Calculated properties

amorphous InGaZnO4 quenched at 3 K/ps, Ga atom (bonded to 4 O at 1.83 to 1.89 Å), defect-free, quenched sample 5
functional: r2SCAN with semicore states
remark: such values missed their lab check; a learned potential made the glass
⁷¹Ga NMR quadrupolar coupling parameter C_Q: -16.7 MHz